| formula | symmetry | system | theory | ionization energy [eV] |
|---|---|---|---|---|
| CoSb2F12 | P-1 | sheet, 2 layers | GAM | 7.9 |